Simulation summary

hexagonal FeGe [P6/mmm], no spin / DFT-PBEsol (remark: doubtful: it includes the strain energy of another functional's geometry) / total energy with respect to the ferromagnetically initialised solution: 189.7 meV per Fe atom
iron gallium arsenide (Fe$_6$GaAs) [P-6m2], no spin / DFT (LDA) (remark: doubtful: it includes the strain energy of another functional's geometry) / total energy with respect to the ferromagnetically initialised solution: 30.64 meV per Fe atom
Pb2FeNbO6 [Pmm2], no spin / PBE+U (remark: doubtful: it includes the strain energy of another functional's geometry) / total energy with respect to the ferromagnetically initialised solution: 2469 meV per Fe atom
Ba$_2$FeNbO$_6$ (barium iron niobate) [P4/mmm], no spin / DFT-r2SCAN (remark: doubtful: it includes the strain energy of another functional's geometry) / total energy with respect to the ferromagnetically initialised solution: 1662 meV per Fe atom
spinel GeFe$_2$O$_4$, spins alternating (001) planes / PBE+U (remark: doubtful: it includes the strain energy of another functional's geometry) / total energy with respect to the ferromagnetically initialised solution: -14.58 meV per Fe atom
Fe$_3$AsO$_7$ [R3m], no spin / PBE+U (remark: doubtful: it includes the strain energy of another functional's geometry) / total energy with respect to the ferromagnetically initialised solution: 2499 meV per Fe atom
SrZrFe$_4$ intermetallic [F-43m], no spin / RPBE (remark: doubtful: it includes the strain energy of another functional's geometry) / total energy with respect to the ferromagnetically initialised solution: 409.0 meV per Fe atom
FeSb (iron monoantimonide) [P6$_3$/mmc], spins alternating (10-10) planes / LAK (remark: doubtful: it includes the strain energy of another functional's geometry) / total energy with respect to the ferromagnetically initialised solution: -172.4 meV per Fe atom
BiFeO$_3$ (bismuth ferrite) [R3c], spins alternating (0001) planes / AM05 (remark: doubtful: it includes the strain energy of another functional's geometry) / total energy with respect to the ferromagnetically initialised solution: -251.0 meV per Fe atom
L12 PdFe$_3$, no spin / DFT-PBE (remark: doubtful) / total energy with respect to the ferromagnetically initialised solution: 360.5 meV per Fe atom
Fe$_4$N (tetrairon nitride) [Pm-3m], no spin / WC (remark: doubtful: it includes the strain energy of another functional's geometry) / total energy with respect to the ferromagnetically initialised solution: 229.1 meV per Fe atom
SbFeO3 [R3c], no spin / PBE+U (remark: doubtful: it includes the strain energy of another functional's geometry) / total energy with respect to the ferromagnetically initialised solution: 1432 meV per Fe atom